First-principles data

Q: What does HSE give for a Si dangling bond (backed by three O) with added S near the interface of SiO2 on Si0.75Ge0.25(001) strained to Si (a-SiO$_2$ side of interface 2, d = 3.6 Å) (remark: one site in one model; the site was built around H, so may be tight; a lower structure may be missing; not checked against measurements)?
A: The passivation reaction energy (negative if exothermic) exchanging atoms with orthorhombic S8 (Fermi level at mid-gap of Si0.75Ge0.25) is -1.34 eV and the passivation reaction energy (negative if exothermic) from H2S, releasing H2 (Fermi level at mid-gap of Si0.75Ge0.25) is -0.92 eV.

Task: estimate the r²SCAN result for a normal Si–Si bond carrying an added S atom close to the Si(001)/Si$_4$O$_5$N$_2$ interface (distance from interface 1 into the Si: 1.0 Å) (remark: one site in one model; not checked against measurements).
Answer: passivation reaction energy (negative if exothermic) exchanging atoms with orthorhombic S8 (Fermi level at mid-gap of Si) -0.79 eV and defect passivation reaction energy from H$_2$S evolving H$_2$, exothermic negative, E$_F$ at midgap of Si -0.51 eV

Task: estimate the r²SCAN result for V_O with added S near the a-HfO$_2$/a-InGaZnO$_4$ interface (a-HfO$_2$ side of interface 1, d = 5.7 Å) (remark: one site in one model; a lower structure may be missing; the passivant doesn't stay bonded at the defect; includes a wider rearrangement of the stack; an unsure charge correction; not checked against measurements).
Answer: ΔE$_r$ of passivation with orthorhombic S$_8$ as source (ΔE$_r$ < 0 exothermic), E$_F$ = midgap of a-InGaZnO$_4$ -4.59 eV and ΔE$_{rxn}$ for passivation from H$_2$S releasing H$_2$ (exothermic negative), at mid-gap E$_F$ of amorphous InGaZnO$_4$ -4.31 eV